Simulation summary

According to r²SCAN, Li2Ag2TiS4 (I-42m) has a root mean square atomic displacement (Li, ∥ c, 298 K) of 0.150 Å, an rms displacement of Li perpendicular to c at 298 K of 0.173 Å, a root mean square atomic displacement (Ag, ∥ c, 298 K) of 0.201 Å, an rms displacement of Ag perpendicular to c at 298 K of 0.153 Å, a root mean square atomic displacement (Ti, ∥ c, 298 K) of 0.110 Å and an rms displacement of Ti perpendicular to c at 298 K of 0.088 Å.
At the r2SCAN + SOC level, NiRhIrPd (P4mm, tetragonal) shows an Ir orbital moment for magnetization along the a axis of 0.011 Bohr magnetons and a Pd orbital moment for magnetization along the a axis of 0.024 Bohr magnetons.
According to r2SCAN+rVV10, In₂Te₃ (Imm2, orthorhombic) has an In root mean square displacement (1D RMSD) at 298 K of 0.141 Å and a Te root mean square displacement (1D RMSD) at 298 K of 0.144 Å.
At the r²SCAN level, NiRh₄Pt₅ (Pmmm, orthorhombic) shows an EFG V_zz (Ni) of -2.26 ×10²¹ V/m², an electric field gradient asymmetry η at the nickel nucleus of 0.81 and a magnitude of e²qQ/h at the Ni site of 8.86 MHz.
At the r2SCAN shifted to the HSE06 gap level, Ca₂Sb₂O₂Se₃ (C2/m, monoclinic) shows an α_direct at λ = 589 nm of 27 per μm.
According to r2SCAN+rVV10, a neutral In monovacancy (VIn) in Cu₂In₂Te₃S (C2, monoclinic) (indium-rich environment) (remark: ends as Cu on In's site, 4.3 Å from a vacancy of Cu) has an E_f of 1.52 eV.
According to r²SCAN, the Al₀.₉Zr₀.₁O₁.₃₃N₀.₁₅/SiGe interface (remark: a learned potential made the glass; this method failed its lab check) has a dielectric film density of 3.361 g/cm³ and an ion-clamped dielectric constant of the insulator of 3.126.
According to r2SCAN with HSE06 band edges, a Ta antisite on the Mg site (TaMg) in Mg₂TaN₃ (C2/m, monoclinic) (Wyck. 2d, x/a = 0, y/b = 0.5, z/c = 0.5) (remark: further charges may be stable) has a charge-state transition level (3+/2+) referenced to the VBM of 2.11 eV and a charge-state transition level (2+/+) referenced to the VBM of 2.12 eV.
According to r2SCAN + SOC, InCr3Te3 (P63/m) has a chromium orbital moment m_orb for S ∥ c of 0.018 Bohr magnetons, a tellurium orbital moment m_orb for S ∥ c of 0.012 Bohr magnetons and a Cr orbital moment for magnetization along the a axis of 0.018 Bohr magnetons.
At the GW (G0W0@HSE06) level, AgGeSiP₃ (Cm, monoclinic) shows a computed minimum direct band gap of 0.64 eV, a Z factor at the valence band edge of 0.77 and a Z(CBM) of 0.79.
According to r2SCAN+rVV10 with HSE06 band edges, MgAl₂S₄/BiBrTe bilayer has a conduction-band offset (MgAl₂S₄ minus BiBrTe) of 1.677 eV.
At the HSE06 + SOC level, V₂MoO₈ (C2/m, monoclinic) shows an intrinsic conductivity per unit relaxation time (σ/τ) at T = 600 K of 0.0074 ×10¹⁸ per Ω m s and an intrinsic conductivity per unit relaxation time (σ/τ) at T = 900 K of 0.16 ×10¹⁸ per Ω m s.
At the r2SCAN with HSE06 band edges level, a W dopant on a Ta site (WTa) in Bi₇Ta₃O₁₈ (P1, triclinic) (1a site at (0.83, 0.65, 0.79)) shows an emission FWHM at 300 K for hole capture in charge state 0 of 0.61 eV.
At the r²SCAN level, the 197Au Mössbauer spectrum of V4Au2CN (P-3m1) shows a quadrupole splitting (QS) at the Au site of -2.22 mm/s, an EFG V_zz (Au) of -21.0 ×10²¹ V/m² and an electric field gradient asymmetry η at the gold nucleus of 0.00.
At the r2SCAN + SOC level, Ta2Co2RuIrZn2 (P-4m2) shows an E_MCA of -0.69 meV per magnetic atom.
At the HSE06 + SOC level, electrons in the conduction band of Pb₂ZrTiO₆ (I4mm, tetragonal) shows a thermopower S with 1e+18 carriers/cm³ at 900 K of -530 μV K⁻¹, a thermopower S with 1e+19 carriers/cm³ at 900 K of -336 μV K⁻¹, a thermopower S with 1e+20 carriers/cm³ at 900 K of -175 μV K⁻¹ and a thermopower S with 1e+21 carriers/cm³ at 900 K of -111 μV K⁻¹.
According to HSE06 with a spin-orbit shift, In2Se3-tet/Bi₂Se₃ bilayer (remark: unreliable, as it has next to no gap) has a computed band gap E_g of Bi₂Se₃ of 0.792 eV and a computed band gap E_g of In₂Se₃-tet of 1.504 eV.
At the r²SCAN level, Li₉SrCd₃ (C2/m, monoclinic) shows a partial DOS of Sr 4d states at E_F per eV and Sr atom of 0.85 and a partial DOS of Cd 4d states at E_F per eV and Cd atom of 0.006.
At the r²SCAN level, Ba₃MgTaNbO₉ (P3m1, trigonal) shows a polaron-renormalized electron effective mass of 2.0 m_e.
According to r²SCAN, Zr3Co2Ir (Cmmm) has a magnitude of e²qQ/h at the Ir site of 308 MHz and a maximum iridium nuclear quadrupole resonance (NQR) frequency of 156 MHz.
At the r²SCAN level, the 193Ir Mössbauer spectrum of Rh₂IrAl₈ (Cm, monoclinic) shows a quadrupole splitting (QS) at the Ir site of -2.80 mm/s, an EFG V_zz (Ir) of -15.9 ×10²¹ V/m² and an electric field gradient asymmetry η at the iridium nucleus of 0.95.
At the r²SCAN level, Li3NbO4 (I-43m) (at 300 K) shows a wavenumber below which vibrational modes carry 50% of the heat current of 71 cm^-1 and a wavenumber below which vibrational modes carry 90% of the heat current of 131 cm^-1.
According to r²SCAN, Ti2MnRu (P4/mmm) has a shear modulus G of 61.9 GPa, a Young's modulus of 164 GPa and a universal anisotropic index of 1.4.
According to r2SCAN + SOC, SbAsTe₃ (C2/m, monoclinic) (remark: The undoped crystal's own electrons and holes change the coefficient by 10 μV/K or more up to 10¹⁸ per cm³ at 300 K, up to 10¹⁹ at 600 K and up to 10²⁰ at 900 K, and the second set's often at heavier doping and lower temperature too. Those values, of which some even have their sign reversed, hang on the gap, and on giving electrons and holes the same relaxation time. r2SCAN usually makes a gap too narrow. HSE06 gives these bands a gap of 0.35 eV) has an intrinsic thermopower at 300 K of 44 μV K⁻¹.
At the r2SCAN + SOC level, Cr₃GaN (P4̄m2, tetragonal) shows a magnetocrystalline anisotropy K of 0.19 MJ/m³ and an E_MCA of 0.024 meV per magnetic atom.
At the r2SCAN + SOC level, Y₂CoCu (Amm2, orthorhombic) shows a magnetocrystalline anisotropy K of 0.16 MJ/m³ and an E_MCA of 0.085 meV per magnetic atom.
According to r²SCAN, Zr₆IrAu (I4/mmm, tetragonal) has an EFG V_zz (Ir) of -16.8 ×10²¹ V/m², an electric field gradient asymmetry η at the iridium nucleus of 0.00, a magnitude of e²qQ/h at the Ir site of 332 MHz, a maximum iridium nuclear quadrupole resonance (NQR) frequency of 166 MHz, an EFG V_zz (Au) of -21.2 ×10²¹ V/m² and an electric field gradient asymmetry η at the gold nucleus of 0.00.
According to HSE, a Ge monovacancy (VGe) in Ag₂HgGeTe₂S₂ (C2, monoclinic) has a charge-state transition level (2+/0) referenced to the VBM of 0.52 eV and a charge-state transition level (2+/0) under the CBM of 0.34 eV.
According to HSE, a Sb antisite on the Al site (SbAl) in In₂AlSb₃ (I4̄m2, tetragonal) has a charge-state transition level (2+/+) referenced to the VBM of 0.25 eV, a charge-state transition level (2+/+) under the CBM of 0.69 eV, a charge-state transition level (+/0) referenced to the VBM of 0.62 eV and a charge-state transition level (+/0) under the CBM of 0.32 eV.
According to r2SCAN+rVV10, BaAg₂GeSe₃S (P1, triclinic) has an RMS atomic displacement (S, a axis, 298 K) of 0.103 Å, an rms displacement u_rms of S along [010] at T = 298 K of 0.126 Å and a root mean square atomic displacement (S, ∥ c, 298 K) of 0.118 Å.
At the r2SCAN + SOC level, V₂O₂(CN₂) (P3̄m1, trigonal) shows a magnetocrystalline anisotropy K of -0.25 MJ/m³ and an E_MCA of -0.056 meV per magnetic atom.
At the r²SCAN level, VPd2Au (Cmcm) shows an EFG V_zz (Au) of 7.62 ×10²¹ V/m², an electric field gradient asymmetry η at the gold nucleus of 0.46, a magnitude of e²qQ/h at the Au site of 101 MHz and a maximum gold nuclear quadrupole resonance (NQR) frequency of 52.1 MHz.